DFT results

r²SCAN predicts that a (11-20) slab of ordered AlSb0.5P0.5 [R3m, No. 160] (slab thickness = 6.2 Å) has a valence band maximum below the vacuum level of 5.3 eV. r²SCAN+D4 gives the In_Si defect (site 2 of 2) in 4H-SiC (1/16 substitution) a ΔE_sub of 4.5 eV. PBEsol gives the neutral v_Ti defect in TiSiO4 [F-43m, No. 216] (supercell size: 24 atoms) an average nearest-neighbor outward relaxation at the defect site of 0.137 Å and a maximum host-atom displacement of 0.726 Å. r²SCAN predicts that a (010) slab of ordered Zr0.5Ti0.5Si [Pmn21, No. 31] (slab thickness = 6.8 Å) has an electron work function of 2.6 eV. PBE predicts that the neutral v_Si defect (site 3 of 3) in TaSiC2 [P3m1, No. 156] (supercell size: 36 atoms) has a density of states within about 0.4 eV of the Fermi energy of 0.337 states/eV per atom. PET-OMat-S+D3(BJ) (machine-learned potential) predicts that the (100) surface of SnGeO4 [Cmmm] (9.7 Å film) has a specific surface energy of 1.4 J/m^2. SevenNet-l3i5 (machine-learned potential) predicts that FeNi3B4 [Amm2] (remark: doubtful: it relaxed to a cell whose proportions differ from the given one's by over 8%; without LO-TO splitting) has a highest optical phonon frequency at Γ of 769 cm⁻¹. LDA gives RuTiO3 [R3c, No. 161] a hole conductivity effective mass (directional harmonic mean) of 0.744 m0.